Simulation summary

Task: estimate the ωB97M-V/C-PCM//B3LYP-D4 result for the aqueous cleavage of the Si-H bond of Si(OSiH3)(SiH3)2-H (a cluster model of silicon's native oxide) by acid hydrolysis with H3O⁺ (3 further explicit waters, etchant at 1 mol/L, direct path with no adduct) (remark: this method missed its lab check; probably too high, as the hydronium must stay beside the bond).
Answer: free energy of the pre-reaction complex with respect to the isolated reactants at 25 °C 48.1 kJ mol⁻¹ and relative free energy of the product complex (PC) at 25 °C, with the sum of the isolated reactants set to zero -20.8 kJ mol⁻¹

Task: estimate the ωB97M-V/SMD//B3LYP-D4 result for the aqueous cleavage of the Ge-N bond of GeF3-NH2 (a cluster model of the oxidised surface of a nitride of Ge) by acid hydrolysis with H3O⁺ (3 further explicit waters, etchant at 1 mol/L, associative path) (remark: this method missed its lab check).
Answer: free energy of the pre-reaction complex with respect to the isolated reactants at 25 °C 35.6 kJ mol⁻¹, relative Gibbs energy of TS1 (Ge-O formation, 25 °C, separated reactants taken as zero) 37.1 kJ mol⁻¹, ΔG of the first intermediate (adduct) vs. separated reactants at 25 °C 15.2 kJ mol⁻¹, Gibbs energy ΔG of the 2nd intermediate (addition complex) relative to the infinitely separated reactants at 25 °C -23.9 kJ mol⁻¹, ΔG(TS3, Ge–O formation) vs. separated reactants at 25 °C -13.0 kJ mol⁻¹ and relative Gibbs energy of intermediate 3 (adduct, 25 °C, separated reactants = 0) -67.2 kJ mol⁻¹

Task: estimate the ωB97M-V/SMD//B3LYP-D4 result for the aqueous oxidation of the Si-P bond of SiH2(OH)-PH2 (a cluster model of phosphorus-doped silicon) by H2O2 with HF (3 further explicit waters, etchant at 1 mol/L, its parts already together, multistep oxidation) (remark: this method missed its lab check).
Answer: free energy of the pre-reaction complex with respect to the isolated reactants at 25 °C 22.9 kJ mol⁻¹, ΔG_TS1 vs. isolated reactants (Si–O bond making plus 2 H transfers, T = 25 °C) 49.2 kJ mol⁻¹, free energy of the adduct intermediate relative to the isolated reactants at 25 °C 43.4 kJ mol⁻¹, TS2 Gibbs energy relative to the reactant asymptote, P-O forming, Si-P breaking, O-O breaking, 3 H transfers, 25 °C 95.9 kJ mol⁻¹ and relative free energy of the product complex (PC) at 25 °C, with the sum of the isolated reactants set to zero -418.3 kJ mol⁻¹

Task: estimate the ωB97M-V/C-PCM//B3LYP-D4 result for SiGe oxide etching by acid hydrolysis with H3O⁺(aq) (cluster Ge(OH)3-OSiH3, Ge-O bond broken) (6 further explicit waters, etchant at 1 mol/L, associative path) (remark: this method missed its lab check; probably too high, as the hydronium must stay beside the bond).
Answer: free energy of the pre-reaction complex with respect to the isolated reactants at 25 °C 24.5 kJ mol⁻¹, relative Gibbs energy of TS1 (Ge-O formation, 25 °C, separated reactants taken as zero) 39.7 kJ mol⁻¹, ΔG of the first intermediate (adduct) vs. separated reactants at 25 °C 46.0 kJ mol⁻¹, Gibbs energy ΔG of the 2nd intermediate (addition complex) relative to the infinitely separated reactants at 25 °C 44.0 kJ mol⁻¹, free energy of TS3 with respect to the isolated reactants at 25 °C for Ge–O bond cleavage with 2 hydrogen transfers 49.3 kJ mol⁻¹ and relative free energy of the product complex (PC) at 25 °C, with the sum of the isolated reactants set to zero 34.7 kJ mol⁻¹

Q: What does PBE0-D3(BJ)/SMD//B3LYP-D4 give for Si–Si bond rupture in aqueous medium with HF2⁻ as the etching species (silicon represented by the cluster Si(SiH3)(OH)2–SiH3) (4 further explicit waters, etchant at 1 mol/L, associative path) (remark: this method missed its lab check)?
A: The free energy of the pre-reaction complex with respect to the isolated reactants at 25 °C is 3.9 kJ mol⁻¹, the Gibbs free energy of the first transition state (Si-F bond formation and H transfer) relative to the separated reactants at 25 °C is 44.6 kJ mol⁻¹, the ΔG of the first intermediate (adduct) vs. separated reactants at 25 °C is 30.3 kJ mol⁻¹, the ΔG(separated reactants → TS2) at 25 °C with 2 H transfers in TS2 is 39.7 kJ mol⁻¹, the Gibbs energy ΔG of the 2nd intermediate (addition complex) relative to the infinitely separated reactants at 25 °C is 35.4 kJ mol⁻¹ and the ΔG_TS3 relative to the separated reactants, Si-Si cleavage, 25 °C is 48.3 kJ mol⁻¹.

Q: What does ωB97M-V/C-PCM//B3LYP-D4 give for the aqueous cleavage of the Si-H bond of SiH(OH)2-H by water (3 further explicit waters, in pure water, associative path) (remark: this method missed its lab check)?
A: The free energy of the pre-reaction complex with respect to the isolated reactants at 25 °C is 10.6 kJ mol⁻¹, the free energy of the adduct intermediate relative to the isolated reactants at 25 °C is 86.1 kJ mol⁻¹, the relative Gibbs energy of TS2 (Si-H cleavage and H transfer, 25 °C, separated reactants = 0) is 106.4 kJ mol⁻¹ and the relative free energy of the product complex (PC) at 25 °C, with the sum of the isolated reactants set to zero is -83.9 kJ mol⁻¹.

Q: What does ωB97M-V/SMD//B3LYP-D4 give for Si-C bond oxidation of Si(OH)2F-CH2SiH3 (cluster model for SiC or SiCO) by aqueous peroxyacetic acid (3 further explicit waters, etchant at 1 mol/L, multistep oxidation) (remark: this method missed its lab check)?
A: The free energy of the pre-reaction complex with respect to the isolated reactants at 25 °C is 16.4 kJ mol⁻¹, the free energy of the adduct intermediate relative to the isolated reactants at 25 °C is 63.2 kJ mol⁻¹ and the relative free energy of the product complex (PC) at 25 °C, with the sum of the isolated reactants set to zero is -296.6 kJ mol⁻¹.

Q: What does r²SCAN-D4/SMD//B3LYP-D4 give for Y-O bond breaking by HF(aq) plus H3O⁺(aq) in Y2O3 modeled as an YF2(H2O)-OY(OH)2(H2O) cluster (3 further explicit waters, etchant at 1 mol/L, its parts already together, a path on which the metal first binds the new group) (remark: this method missed its lab check; includes the metal's uptake of water; the metal may hold too few waters; forms with a further bridge, which can be much lower, were left out)?
A: The free energy of the pre-reaction complex with respect to the isolated reactants at 25 °C is -187.1 kJ mol⁻¹, the relative Gibbs energy of TS1 (Y-F formation, 25 °C, separated reactants taken as zero) is -166.5 kJ mol⁻¹ and the relative free energy of the product complex (PC) at 25 °C, with the sum of the isolated reactants set to zero is -189.2 kJ mol⁻¹.

Task: estimate the r²SCAN-D4/SMD//B3LYP-D4 result for aqueous-phase scission of the silicon–oxygen bond in SiH2(GeH3)-OH (a molecular model for SiGe) by HF (3 further explicit waters, etchant at 1 mol/L, associative path) (remark: this method missed its lab check).
Answer: free energy of the pre-reaction complex with respect to the isolated reactants at 25 °C 18.0 kJ mol⁻¹, ΔG of the first intermediate (adduct) vs. separated reactants at 25 °C 50.0 kJ mol⁻¹, Gibbs energy ΔG of the 2nd intermediate (addition complex) relative to the infinitely separated reactants at 25 °C 13.3 kJ mol⁻¹ and relative free energy of the product complex (PC) at 25 °C, with the sum of the isolated reactants set to zero 14.0 kJ mol⁻¹